Simulation summary

Calculations on tetragonal BaHfN₂ (P4/nmm, No. 129) with r2SCAN+rVV10 yield a volume of 17.8 Å³ per atom. With r2SCAN+rVV10, we obtain for the (10-1) surface of ScTa3O9 (C2/c) a semilocal electron affinity of 3.55 eV and a semilocal ionisation energy of 7.86 eV. Calculations on tetragonal CdAsP (P4₃2₁2, No. 96) with r²SCAN yield a net moment of 0.00 μB per atom. Calculations on In24HfAs7Se24 (P1) with r2SCAN+rVV10 yield a bulk modulus of 32 GPa.